formula; system; functional; product-state bond length of the newly formed Sn–Sn bond [angstrom]
hydrogen-covered germanium (001) 2×1 surface; "reaction SnCl4(g) + H* → SnCl3* + HCl(g) (exchange with a surface group; the two bonds swap partners) at a surface Sn atom next to Ge, 2.56 nm² slab cell"; r2SCAN+rVV10; 2.80